Simulation summary

Within HSE06 ΔSCF on r2SCAN+rVV10 geometries, an F atom (bonded to Si) of intact adsorbed SiF2 on bare (0001) surface of α-Al2O3 (coverage 0.73 per nm²) (remark: not checked against measurements; partly dissociated, with a bond stretched by over 18%; at best metastable, as a reacted form is lower) is found to have a F 1s core-level shift (CLS) from the line of F bound to Si in gas-phase SiF2 of -2.36 eV.
Within PBEsol ΔSCF on r2SCAN+rVV10 geometries, an F atom (bonded to 2 In of the surface; F-surface In 2.21 to 2.30 Å) of reacted NF3 (split into NO (with O from the slab, on O) and 3 × F (on In)) on clean In2O3(111) (bixbyite, space group Ia-3) (coverage 0.56 per nm²) (remark: not checked against measurements; other products may be lower) is found to have a F 1s core-level shift (CLS) from the line of F bound to N in gas-phase NF3 of -5.19 eV.